BN, lattice B atom given an initial recoil energy, hexagonal BN structure, bonded to 3 N, 192-atom cell at 0 K, at r2SCAN+rVV10's lattice, kicked about 3° off [0001], 88° from pointing at a bonded neighbour, on a line that passes 0.2 Å from the N atom 3.2 Å ahead, one trajectory after a recoil of 39.1 eV by r2SCAN molecular dynamics -> PKA kinetic energy at t = 22.97 fs 1.44 eV, PKA kinetic energy at t = 34.95 fs 4.58 eV, PKA kinetic energy at t = 50.59 fs 3.61 eV, PKA kinetic energy at t = 76.27 fs 4.11 eV, PKA kinetic energy at t = 114.59 fs 1.74 eV, PKA kinetic energy at t = 171.14 fs 1.50 eV